Calculations on RhCu6Pt in No. 187 with DFT (PBEsol) yield a formation energy per atom of -0.02 eV atom⁻¹.
With DFT (PBEsol), we obtain for Cd4STe3 in R3m a formation energy per atom of -0.40 eV atom⁻¹.
With PET-OMat-S (machine-learned potential), we obtain for Ga3AlSbAs3 in No. 156 a formation energy per atom of -0.29 eV atom⁻¹.
Calculations on FeCo2Rh in No. 139 with BLYP (remark: doubtful: it includes the strain energy of another functional's geometry) yield a formation energy per atom of 0.10 eV atom⁻¹.
Calculations on BaMgSn2O6 in No. 146 with DFT (r2SCAN) yield a formation energy per atom of -2.32 eV atom⁻¹.
Calculations on La2CuAu3Sb4 in No. 115 with SCAN+rVV10 (remark: doubtful: it includes the strain energy of another functional's geometry) yield a formation energy per atom of -0.66 eV atom⁻¹.
With DFT (PBEsol), we obtain for Ga4N2PAs in No. 156 (P3m1-type order, 20% pairs of dissimilar atoms) a formation energy per atom of -0.20 eV atom⁻¹.
With DFT (PBEsol), we obtain for Al2B6N5P3 in P3m1 a formation energy per atom of -0.59 eV atom⁻¹.
Calculations on Sc4Si3GeO14 in R-3m with DFT (PBEsol) yield a formation energy per atom of -3.11 eV atom⁻¹.
With WC, we obtain for Ge13C3 in No. 160 (remark: doubtful: it includes the strain energy of another functional's geometry) a formation energy per atom of 0.46 eV atom⁻¹.
Calculations on AgAu4PdSn2 in No. 6 (Pm-type order, 56% pairs of dissimilar atoms) with DFT (r2SCAN) yield a formation energy per atom of -0.07 eV atom⁻¹.
With DFT (r2SCAN), we obtain for MgSiBi2 in No. 123 a formation energy per atom of 0.37 eV atom⁻¹.
With DFT (r2SCAN), we obtain for TiMo2SiN2 in No. 99 a formation energy per atom of -0.29 eV atom⁻¹.
With BEEF-vdW, we obtain for Bi3Sb2Se2 in No. 12 a formation energy per atom of -0.11 eV atom⁻¹.
Calculations on La3Au2Sn4 in No. 12 with hybrid DFT (HSE06) yield a formation energy per atom of -0.86 eV atom⁻¹.
Calculations on CsCaI3 in Cmcm with MACE-MPA-0 (machine-learned potential) yield a formation energy per atom of -1.77 eV atom⁻¹.